hexagonal 4H polymorph of NdGaO3, stress-free
functional: LDA
remark: not checked against measurements; the 4H hexagonal cell's phonons weren't tested
energy relative to the perovskite phase: 559.0 meV per formula unit

lutetium–osmium neutral-atom pair in isolation, lowest electronic state found, head-on collision, by centre-of-mass energy
functional: scalar-relativistic LDA
remark: not checked against measurements
distance of closest approach (at 300 eV): 0.970 Å
distance of closest approach (at 1000 eV): 0.752 Å
distance of closest approach (at 3000 eV): 0.575 Å